[HSE12s] trigonal HfSSe (space group No. 156), -3% biaxial strain parallel to (0001): calculated smallest direct gap = 2.167 eV
[r2SCAN] tetragonal WAl2Cu (space group No. 123) (remark: doubtful): mean Fermi velocity = 6.300 10⁵ m/s
[HSE06+D3] AsSCl (space group P21/m) (remark: without LO-TO splitting): highest zone-center phonon = 394 cm⁻¹
[HSE06] triclinic ZnCdAlGa3O8 (space group No. 2): mean distance from Al to its 4 nearest neighbours = 1.929 Å
[PBEsol] AgGaS2 (space group Cc) (remark: doubtful: it relaxed to a cell whose proportions differ from the given one's by over 8%): shear modulus (Hill average) = 21.60 GPa, Young's modulus (Hill average) = 58.93 GPa, Poisson's ratio (Hill average) = 0.364, longitudinal speed of sound in a polycrystal = 4.595 km/s, transverse speed of sound in a polycrystal = 2.123 km/s; vs expt.: AgGaS2 (I-42d): shear modulus 19 GPa, Young's modulus 52 GPa, Poisson's ratio 0.37
[r2SCAN] rhombohedral Cs2AgCl (space group No. 160) (remark: without LO-TO splitting): highest zone-center phonon = 110 cm⁻¹
[HSE06] orthorhombic HfSn2GeO8 (space group No. 35): calculated smallest direct gap = 3.672 eV
[optB88-vdW] orthorhombic Hf3GaN2 (space group No. 71): density of states within about 0.2 eV of the Fermi level = 0.293 states/eV per atom
[HSE06] orthorhombic CsNaLi4AsP (space group No. 25): calculated smallest direct gap = 0.922 eV
[rVV10] trigonal Ge2Bi2O5 (space group No. 164) (remark: without LO-TO splitting): highest zone-center phonon = 366 cm⁻¹
[AM05] tetragonal Y2AuIn (space group No. 123): volume = 24.1 Å³ per atom
[HSE06] orthorhombic AuSi (space group No. 62): volume = 18.7 Å³ per atom